Calculated properties

solid Cu(C9H27Si4)(C5H8N2) (C9H27Si4 has SMILES C[Si](C)(C)[Si-]([Si](C)(C)C)[Si](C)(C)C, C5H8N2 has SMILES Cn1[c-][n+](C)cc1), molecular crystal, space group C2/c, Z = 4 in the primitive cell by r2SCAN-D4//rev-vdW-DF2 (remark: the same calculation in rev-vdW-DF2 missed its lab check on differences between like compounds) → static sublimation energy (no vibrations) 129.8 kJ/mol, sublimation enthalpy at 298 K (estimated as the static energy minus 2RT) 124.9 kJ/mol, D4 dispersion part of the static sublimation energy 83.4 kJ/mol
D022 Al3Ta (I4/mmm) by r2SCAN + Boltzmann transport with electron-phonon scattering (remark: this method missed its lab check) → phonon-limited resistivity at 295 K (along a) 23.1 μΩ cm, phonon-limited resistivity at 295 K (along c) 25.1 μΩ cm, phonon-limited resistivity at 295 K (from the conductivity's mean over directions) 23.7 μΩ cm, electron mean free path at 295 K, as ρλ over the phonon-limited resistivity 25.3 nm
amorphous SiO2 slab with an areal density of 4.1 OH per nm², etch step (*O)2SiF2 + HF(g) + NH3(g) → (*O)SiF3 + *OH + NH3(g) (HF breaking the Si-O back bond, with NH3 as the proton's relay; once the site has reacted with 1 HF), four-coordinate silicon site, initial bond distances 1.57 and 1.58 Å to fluorine, 1.59 and 1.61 Å to oxygen, 1.45 nm² cell by ωB97M-V//r2SCAN+rVV10 (remark: r2SCAN+rVV10 missed its lab check on barriers; a higher saddle may lie on the way; one patch of a glass that a learned potential made; one site of one small amorphous model; the surface is metastable, as it has a lower form) → activation barrier (from the adsorbed state) 0.58 eV, transition-state energy (relative to the separated reactants) -1.06 eV, reverse barrier (from an intermediate) 0.54 eV, overall barrier (largest rise from any state to a later one, desorption included) 1.04 eV
gas-phase dissociative electron attachment e⁻ + SnH3(NHtBu) → SnH2(NHtBu)⁻ + H by B2GP-PLYP-D3(BJ)//ωB97X-D3(BJ) (remark: not checked against measurements) → thermochemical threshold energy at 0 K 1.15 eV
gas-phase reaction YCl3(thf) → YCl3 + THF, thf: tetrahydrofuran by ωB97M(2)//PBE0-D3(BJ) (remark: not checked against measurements) → bond dissociation enthalpy at 298 K 154.5 kJ/mol
iridium thermal ALD on the Ir(111) surface by alternating Ir(CH2CHCH2)3 and H2O pulses, doses: 10 Pa for 2 s then 100 Pa for 10 s, with 5 s purges by a mean-field microkinetic model on optB88-vdW//rev-vdW-DF2 (worse than guessing on published processes) (remark: this model missed its lab check; the precursor already loosens a ligand as it lands; the model has no sink for the precursor's carbon, so any that stays limits growth; unlimited, CVD-like growth from an endless supply of gas, with solid C favoured) → net Ir growth per cycle (400 °C) 2.4 atoms/nm²
a-InGaZnO (In:Ga:Zn = 4:1:1), nearest metal to an H on metal at an O vacancy holding one H (charge -1; with two electrons trapped on metals) by HSE06 ΔSCF on r2SCAN geometries (remark: not checked against measurements; a learned potential made the glass; most sites may ionize in a larger cell; some sites include a lasting rearrangement of the glass; most sites are probably less stable than at charge +1) → scatter (1σ) of the core-level In 3d binding-energy shift (over 4 sites where that is In) 0.22 eV
single gas-phase pair of neutral S and Ca atoms, lowest of the calculated electronic states by scalar-relativistic r2SCAN → highest occupied orbital energy (1.6 Å apart) -3.21 eV, highest occupied orbital energy (1.8 Å apart) -3.89 eV, highest occupied orbital energy (2 Å apart) -4.28 eV
gaseous GeEt3Cl, name: chlorotriethylgermane by B2GP-PLYP-D3(BJ)//ωB97X-D3(BJ) (remark: not checked against measurements; the ion is at best metastable; a dipole-bound anion wouldn't show in this basis) → adiabatic electron affinity -0.40 eV
rhombohedral ZnInGaO4 (#160), Be_Zn center, under the most favourable growth conditions for the dopant, Δμ_Be = -4.85 eV and Δμ_Zn = -2.18 eV relative to the elemental phases by r2SCAN with HSE06 band edges (remark: not checked against measurements) → formation energy with Fermi level at valence band top (charge +2) 0.29 eV, formation energy with Fermi level at valence band top (charge 0) 0.92 eV, formation energy with Fermi level in mid gap 0.92 eV
gaseous ZnEt2(NH3)⁺, doublet, cation of: amminediethylzinc by ωB97X-D3(BJ) → shortest Zn-C distance (center to ligand) 1.963 Å, longest Zn-C distance (center to ligand) 2.263 Å, Zn-N distance 2.058 Å, C-Zn-C angle 109 degrees, smallest C-Zn-N angle 103 degrees, largest C-Zn-N angle 147 degrees
an isolated pair of neutral Ga and Se atoms, lowest electronic state found, the interaction energy over the bare nuclei's repulsion by scalar-relativistic r2SCAN (remark: not checked against measurements) → screening function (0.25 Å apart) 0.176, screening function (0.3 Å apart) 0.138, screening function (0.35 Å apart) 0.107, screening function (0.4 Å apart) 0.0843, screening function (0.45 Å apart) 0.0681, screening function (0.5 Å apart) 0.0551